DFT results

| Compound | System | Method | Nitrogen-oxygen distance in the activated complex (bond being broken) [Å] | Magnitude of the imaginary vibrational wavenumber at the saddle point, slab kept rigid [1/cm] | Q_ads^TS (Bader, net) [e] | ZPE(TS) − ZPE(reactant state) [eV] |
|---|---|---|---|---|---|---|
| decomposition of surface-bound N2O to surface-bound N2 and O on Ru(0001) with 2.0 coadsorbed CH2CHCHCH2 per nm² | supercell area of 1.02 nm² | rev-vdW-DF2 | 1.70 | 438 | -1.31 | -0.03 |